crystal, system, functional, remark, valence band maximum below the vacuum level [eV]
MgP2SnS6, "2D sheet, both in-plane lattice constants changed by -0.8%", HSE06@PBE, -, 6.05
antimony telluride, 2D sheet, r2SCAN+SOC, -, 5.08
gallium telluride, "2D sheet, +6% in-plane uniaxial strain perpendicular to the shortest lattice vector", WC, -, 5.22
BiSb3Te6, sheet, PBEsol, -, 5.18
antimony trisulfide, "2D sheet, both in-plane lattice constants changed by +2.4%", revPBE+D3(BJ), -, 5.71
platinum diselenide, "2D sheet, +1% in-plane uniaxial strain perpendicular to the shortest lattice vector", HSEsol, -, 6.19
LuNbN2Br2, sheet, TPSS, doubtful, 6.71
HfTiSe4, sheet, r2SCAN, -, 5.38